a-InGaZnO₄ obtained at a quenching rate of 3 K ps⁻¹, O atom (of a hydroxyl; neighbours Ga at 1.87 Å (which has 4 O), Zn at 2.00 Å (4 O); H at 0.989 Å; 0.99 Å from the defect) at interstitial H (charge +1; as a hydroxyl; nearest metals Ga at 2.3 Å, Zn at 2.4 Å, Zn at 2.5 Å, Ga at 2.6 Å and Zn at 3.2 Å), broadening = 1 eV, energy calibrated to expt. ZnO peak / r2SCAN with a full core hole (remark: such values missed their lab check; a learned potential made the glass) / onset of the O K-edge absorption (where the cross-section reaches 0.25 Mb) 533.89 eV / centroid of the O K-edge absorption (over 528 to 548 eV) 539.51 eV / peak energy of the O K-edge absorption (1st of 3 peaks) 536.0 eV / peak energy of the O K-edge absorption (2nd of 3 peaks) 538.9 eV / peak energy of the O K-edge absorption (3rd of 3 peaks) 546.5 eV